TaW3Se7Te (space group #156), molybdenum-on-tungsten substitution (Mo_W) (site 1 of 3), 16.7% Mo doping by r2SCAN+D3(BJ) (remark: doubtful: the cells may be in different spin or electronic states, so their differences needn't come from the stated change) → mean density of states in a window of roughly ±0.4 eV centred on EF 0.191 states/eV per atom
Ti5Fe4Ga (space group #123) by HSE06 hybrid DFT → mean density of states in a window of roughly ±0.4 eV centred on EF 0.258 states/eV per atom